Compound	Space group	Case	Method	Result
Mg2HgSe3	Cmc21	(010) facet	r2SCAN+rVV10	surface energy 0.46 J/m2
La2TiO5	Cmcm	-	DD-r2SCANH with spin-orbit coupling	calculated band gap 5.69 eV
Li2Cu3Si	R-3m	-	r²SCAN	density 4.88 g/cm³; energy above competing phases -7 meV/atom; cohesive energy 3.45 eV/atom; states at Fermi level 0.36 per eV per atom
Ba2TaO4	I4/mmm	-	r²SCAN	formation energy -3.05 eV/atom
Sr2Au3Ga2	Cmcm	neutral missing Sr atom	r²SCAN	change of the net moment by a vacancy 0.00 μB
Fe2Ga5	P4/mbm	-	r²SCAN	bulk modulus 100 GPa
L12 MgAg3	-	-	r²SCAN	magnetic moment 0.00 μB/atom
Bi2W3O10(TeO3)2	C2/c	-	DD-r2SCANH with spin-orbit coupling	calculated band gap 4.37 eV